LiHgGa3Sb4 (space group P-43m); r2SCAN+rVV10; ΔH_f: -0.17 eV/atom
ZrNb3Fe8 (space group P-4m2, tetragonal); r2SCAN meta-GGA; ΔH_f: -0.06 eV/atom
CuRu2OI6 (space group P2/c); r2SCAN+rVV10; ΔH_f: -0.26 eV/atom
ScMoSbO6 (space group P-1); r2SCAN+rVV10; ΔH_f: -2.41 eV/atom
Re(NH3)2O(OH)2·2H2O (space group P-1, triclinic); HSE06+D3; ΔH_f: -0.83 eV/atom
Si2O3 (space group R-3c); r2SCAN meta-GGA; ΔH_f: -2.59 eV/atom
CoSnF7 (space group R-3); r2SCAN+U+rVV10; ΔH_f: -2.40 eV/atom
La5RuPb3 (space group P63/mcm, hexagonal); r2SCAN meta-GGA; ΔH_f: -0.68 eV/atom
MgAg4Bi2 (space group P3, trigonal); r2SCAN+rVV10; ΔH_f: 0.10 eV/atom
InSbTe2 (space group R-3m); r2SCAN+rVV10; ΔH_f: -0.20 eV/atom
LiZn3Sc2S6 (space group P3m1, trigonal); r2SCAN+rVV10; ΔH_f: -1.51 eV/atom
Ca4Fe5VO14 (space group Pma2, orthorhombic); r2SCAN meta-GGA; ΔH_f: -2.35 eV/atom
ZnGa2As2 (space group Pmn21, orthorhombic); r2SCAN+rVV10; ΔH_f: -0.32 eV/atom
Rb2GeF6 (space group P42/mnm, tetragonal); r2SCAN meta-GGA; ΔH_f: -2.95 eV/atom
RbSr2AsI2 (space group P3); r2SCAN meta-GGA; ΔH_f: -1.68 eV/atom
MoAu3P2 (space group Cm); r2SCAN+rVV10; ΔH_f: -0.25 eV/atom
NaMoSi2O6 (space group P-1, triclinic); r2SCAN meta-GGA; ΔH_f: -2.58 eV/atom
SnGeC (space group P-1, triclinic); r2SCAN meta-GGA; ΔH_f: 0.05 eV/atom
CsSrI3 (space group Pnma, orthorhombic); r2SCAN meta-GGA; ΔH_f: -1.92 eV/atom
FePtSi2 (space group Pmc21, orthorhombic); DFT (PBEsol); ΔH_f: -0.64 eV/atom
IrO3F (space group P-1, triclinic); r2SCAN+rVV10; ΔH_f: -0.88 eV/atom
Nb2Cr4C3 (space group P-3m1, trigonal); r2SCAN meta-GGA; ΔH_f: -0.07 eV/atom
Ga2Si (space group P2/c, monoclinic); r2SCAN meta-GGA; ΔH_f: 0.03 eV/atom
In2Si (space group Fm-3m, cubic); r2SCAN meta-GGA; ΔH_f: 0.25 eV/atom
Zn2Ga2O5 (space group Cmcm, orthorhombic); r2SCAN meta-GGA; ΔH_f: -1.83 eV/atom
MgNi2O4 (space group Imma, orthorhombic); r2SCAN+U; ΔH_f: -1.60 eV/atom
KCoO2 (space group P4/nmm, tetragonal); HSE06 hybrid DFT; ΔH_f: -1.45 eV/atom
Zn2SnSiN4 (space group Pna21); r2SCAN+rVV10; ΔH_f: -0.58 eV/atom
HfSi3 (space group I4/mmm, tetragonal); r2SCAN meta-GGA; ΔH_f: -0.16 eV/atom
W2CuSn (space group Pm, monoclinic); r2SCAN meta-GGA; ΔH_f: 0.09 eV/atom
AgBO2 (space group I-4m2); r2SCAN meta-GGA; ΔH_f: -1.47 eV/atom
BaMgVF6 (space group P21/c); r2SCAN+U; ΔH_f: -3.67 eV/atom